Computed values

PoTe (#164) was studied in r2SCAN+rVV10 (remark: with spin-orbit coupling), where its energy above competing phases equals 61 meV/atom.
Within DFT-r2SCAN, the lanthanum iridium boride LaIrB (#131) is found to have a density of 9.19 g/cm³, an energy above competing phases of 394 meV/atom, a cohesive energy of 6.13 eV/atom and a states at Fermi level of 0.74 per eV per atom.
Within DFT-r2SCAN, Ni5O4S (#194) is found to have a net magnetic moment of 0.00 μB/atom.
Within r2SCAN+U, the copper tantalum oxide Cu2Ta4O11 (#11) is found to have a bulk modulus of 185 GPa.
Within DFT-r2SCAN, the (111) surface of MgHg2 (P4/nmm) is found to have a work function of 3.96 eV.
Within DFT-r2SCAN, intermetallic Pd3Ga (#221) is found to have a density of 11.02 g/cm³, a cohesive energy of 4.23 eV/atom and a states at Fermi level of 0.827 per eV per atom.
Within DFT-r2SCAN, intermetallic NiPd4In5 (#123) is found to have a width of the hyperbolic range of photon energy of 0.00 eV, a chroma C* of 1, a lightness L* of 73, a redness a* of 0.00, a yellowness b* of 1 and a least plasma energy over polarisations of 7.10 eV.
ZnSi8S (#160) was studied in DFT-r2SCAN, where its density equals 2.65 g/cm³, its energy above competing phases equals 62 meV/atom and its cohesive energy equals 4.31 eV/atom.